wurtzite CdTe (P63mc), (10-10) surface, 15.7 Å film by LDA => mean nearest-neighbour (NN) spacing 2.750 Å, film thickness t from the outermost nuclear positions 13.60 Å, minimum atomic pair distance r_min 2.677 Å
YAl3O6 (R3), Ge substituting for Al (site 1 of 3), 16.7% Ge by LDA => M_tot per cell 0.902 μB, highest spin moment of any atom 0.152 μB
Ni2MnIn (Fm-3m), (110) surface, 8.6 Å film by PBEsol => N(E) within ~0.2 eV of EF 0.656 states/eV per atom, DOS spin polarization near EF -23.71 %, highest spin moment of any atom 4.059 μB
Mg2TiGeO6 (R3), neutral F interstitial, 40-atom cell by PBE => M_tot per cell 1 μB, highest spin moment of any atom 0.176 μB
A15 Nb3Pt (Pm-3n), neutral Nb-on-Pt antisite, 32-atom cell, Pt-rich by PET-OMat-S (machine-learned potential) => energy of formation 2.56 eV
Pb2SeS (P4/mmm) by MACE-MPA-0 (machine-learned potential) (remark: doubtful: the cell and its end members may not have kept one structure) => mixing enthalpy with respect to Fm-3m PbS and Fm-3m PbSe 7.362 meV/atom
TiW(100) surface (Cmmm), 6.3 Å thick film by r2SCAN => surface formation energy 2.89 J/m^2
TaTiSi2(100) surface (Cmmm), 10.5 Å thick film by LDA => work function Φ 4.31 eV
GaS (R-3m), sheet, 1 layer by HSE06 => CBM depth below vacuum 3.35 eV
Hf4CNS2 (P-3m1), neutral N vacancy, 32-atom cell by LDA => N(E) within ~0.4 eV of EF 0.351 states/eV per atom
ScAuGe (P63mc), neutral Au-on-Sc antisite, 36-atom cell by PBEsol => N(E) within ~0.4 eV of EF 0.259 states/eV per atom
CaCO (I4mm) by MACE-MPA-0 (machine-learned potential) => ΔHf -0.99 eV/atom